First-principles data

| Formula | Symmetry | Case | Theory | Average lattice thermal conductivity at 300 K from the Boltzmann transport equation (machine-learned potential, mass of one element changed) [W m-1 K-1] | Lattice thermal conductivity along the most conductive direction at 300 K from the Boltzmann transport equation (machine-learned potential, atomic mass of one element changed) [W m-1 K-1] | Lattice thermal conductivity along the least conductive direction at 300 K (BTE, machine-learned potential, atomic mass of one element changed) [W m-1 K-1] | Ratio of maximum to minimum directional lattice thermal conductivity at 300 K from the Boltzmann transport equation with a machine learning potential and a modified atomic mass for one element | Mean lattice thermal conductivity κl at 300 K from Boltzmann transport using an ML potential, with all elements monoisotopic and one assigned a different mass [W m-1 K-1] | Average phonon linewidth-to-frequency ratio at 300 K from the Boltzmann transport equation using a machine-learned potential with the mass of one element altered [%] |
|---|---|---|---|---|---|---|---|---|---|
| RbSr2LaF8 | I4/mmm | temperature: 300, mass of: Rb, mass: 204.0 | Boltzmann equation in PET-MAD, on a structure that the potential relaxed and DFT didn't, with Rb's mass set to 204 | 3.17 | 3.22 | 3.08 | 1.04 | 3.18 | 3.6 |
| Li2BeSiO4 | I-42m | temperature: 300, mass of: Be, mass: 40.0 | Boltzmann equation in PET-MAD, on a structure that the potential relaxed and DFT didn't, with Be's mass set to 40 | 44.33 | 56.68 | 19.65 | 2.88 | 45.3 | 0.6 |